DFT results

PBEsol predicts that Ru45Ta30C25 as a non-crystalline solid (prepared by the melt-quenching technique) (remark: a learned potential made the glass) has a shortest C–C nearest-neighbor distance of 2.58 Å, a closest C···Ta contact of 2.03 Å, a closest C···Ru contact of 1.94 Å, a shortest Ta–Ta nearest-neighbor distance of 2.71 Å, a closest Ta···Ru contact of 2.44 Å and a shortest Ru–Ru nearest-neighbor distance of 2.40 Å.

PBEsol gives randomly located carbon interstitial defects (C_i) in Co (P6_3/mmc, hexagonal) (3.1 for every 100 sites of the host lattice, starting from ferromagnetic order) a minimum C–C nearest-neighbor distance of 2.57 Å, a d_min(C–Co) of 1.80 Å and a minimum Co–Co nearest-neighbor distance of 2.32 Å.

PBEsol predicts that Cu80C20 as a non-crystalline solid (prepared by the melt-quenching technique) (remark: some light atoms bonded to each other; not fully relaxed; a learned potential made the glass) has a shortest C–C nearest-neighbor distance of 1.29 Å, a closest C···Cu contact of 1.84 Å and a shortest Cu–Cu nearest-neighbor distance of 2.30 Å.

PBEsol gives randomly distributed C vacancies in tungsten carbide (WC) (P-6m2, hexagonal) (defect-to-lattice-site ratio 2.9:100, corresponding to 6% of the carbon positions) a minimum C–C nearest-neighbor distance of 2.82 Å, a d_min(C–W) of 2.16 Å and a minimum W–W nearest-neighbor distance of 2.79 Å.